V3Cr6Mo3Ge4 (P1) by MS0 (remark: doubtful: it includes the strain energy of another functional's geometry) -> energy of mixing from Cr3Mo3Ge2 and V3Cr3Ge2 in the R32 structure -3.848 meV/atom